Computed values

When Cu substituting for Mn in MnRh2S4 in I41/amd (1 in 4) is calculated with r2SCAN, the net magnetic moment of the simulation cell (spin only) is 4 μB and the largest single-site spin moment (m_max) is 4.171 μB. We ran PBEsol on a B_Si center in orthorhombic Ba2Se4Si in Ama2 (1/4 substitution) and found that its net magnetic moment of the simulation cell (spin only) is 0.999 μB and its largest single-site spin moment (m_max) is 0.171 μB.